| crystal | symmetry | case | method | result |
|---|---|---|---|---|
| V2C | P-3m1 | - | r²SCAN | density of states within about 0.2 eV of the Fermi level 0.417 states/eV per atom; shear modulus (Hill average) 118.5 GPa; Young's modulus (Hill average) 304.8 GPa; elastic constant C11 466.6 GPa; elastic constant C12 146.5 GPa; elastic constant C13 107.8 GPa |
| CoNi3Ru4 | Imm2, No. 44 | pressurized to 20 GPa | GGA-PBEsol | volume 11 Å³/atom |